We ran r²SCAN+D3(BJ) on In3NPAs [P3m1] (+3% biaxial strain in the (0001) plane) and found that its density of states within about 0.2 eV of the Fermi level is 0.080 states/eV per atom.
We ran DFT-PBEsol on CrMoN<sub>2</sub> [P-3m1, no. 164] (+1.5% uniaxial strain along [1-100]) and found that its density of states within about 0.2 eV of the Fermi level is 0.664 states/eV per atom, its mean Fermi velocity is 4.416 10⁵ m/s, its energy relative to the unstrained cell is 3.188 meV/atom and its uniaxial stress, positive in tension is 7.624 GPa.
We ran DFT-PBE on Fe<sub>3</sub>Co<sub>2</sub>Mn [P-3m1, no. 164] (+1.5% biaxial strain in the (0001) plane) and found that its density of states within about 0.2 eV of the Fermi level is 0.905 states/eV per atom, its spin polarisation near the Fermi level is 34.76 % and its largest spin moment on one atom is 2.588 μB.
We ran DFT-PBEsol on VNiSi [F-43m, no. 216] (+3.38% shear strain between [001] and [110]) and found that its density of states within about 0.2 eV of the Fermi level is 1.319 states/eV per atom, its mean Fermi velocity is 1.447 10⁵ m/s, its spin polarisation near the Fermi level is 77.54 %, its largest spin moment on one atom is 0.743 μB, its energy relative to the unstrained cell is 4.352 meV/atom and its shear stress is 3.114 GPa.